crystal  space group  functional  remark  ΔH_mix relative to Rb2GeClBr3 (Immm) and Rb2GeClI3 (Immm) [meV/atom]
Rb2GeClI2Br  Immm  r2SCAN  doubtful: the cell and its end members may not have kept one structure  -19.63